{"formula": "In9Au3Sr2Ba", "sg": "Fmm2", "xc": "GGA-PBEsol", "formation energy [eV/atom]": -0.49}
{"formula": "InCdLiTeSe2", "sg": "P1", "xc": "r2SCAN+D4", "formation energy [eV/atom]": -0.85}
{"formula": "Ni4Ti", "sg": "I4/m", "xc": "GGA-PBEsol", "formation energy [eV/atom]": -0.32}
{"formula": "Nb3W2Mo4", "sg": "P-3m1", "xc": "r2SCAN+SOC", "remark": "doubtful: it includes the strain energy of another functional's geometry", "formation energy [eV/atom]": -0.10}
{"formula": "ordered Mg0.5Zn0.5WN2", "sg": "Imm2", "xc": "r²SCAN", "formation energy [eV/atom]": -0.77}
{"formula": "CuAg3", "sg": "P-6m2", "xc": "DFT-LDA", "remark": "doubtful: it includes the strain energy of another functional's geometry", "formation energy [eV/atom]": 0.09}
{"formula": "Be7MgC4", "sg": "P-43m", "xc": "r²SCAN", "formation energy [eV/atom]": -0.10}
{"formula": "Au3Pt2Cr3", "sg": "Cmmm", "xc": "r2SCAN+rVV10", "remark": "not the ground state", "formation energy [eV/atom]": -0.08}
{"formula": "Pb3Sn3O8", "sg": "Pm", "xc": "GGA-PBEsol", "formation energy [eV/atom]": -1.11}
{"formula": "GaMg2", "sg": "P6_3/mmc", "xc": "HSE", "remark": "doubtful: it includes the strain energy of another functional's geometry", "formation energy [eV/atom]": -0.04, "experiment": "GaMg2 (P-62c): formation enthalpy -35.1 kJ/mol (referred to solid Mg and solid Ga)"}
{"formula": "Ti4Ni5Ag3Al4", "sg": "P-43m", "xc": "r²SCAN", "formation energy [eV/atom]": -0.37}
{"formula": "TaSr2RbO5", "sg": "Immm", "xc": "MS-PBEl", "remark": "doubtful: it includes the strain energy of another functional's geometry", "formation energy [eV/atom]": -2.67}
{"formula": "Cu2InGa3Te8", "sg": "F222", "xc": "r²SCAN", "formation energy [eV/atom]": -0.30}
{"formula": "Bi2Fr9Sb", "sg": "Immm", "xc": "OFR2", "remark": "doubtful: it includes the strain energy of another functional's geometry", "formation energy [eV/atom]": -0.35}
{"formula": "Nb6TaC2N5", "sg": "P-6m2", "xc": "SevenNet-0 (machine-learned potential)", "formation energy [eV/atom]": -0.73}
{"formula": "In2Ga2Te3S3", "sg": "Cm", "xc": "rev-vdW-DF2", "formation energy [eV/atom]": -0.43}